HSE06 run on Ag2HgSiS4 in I-42m finished: calculated minimum vertical gap between the valence and conduction bands = 1.70 eV, calculated band gap including spin-orbit coupling = 1.53 eV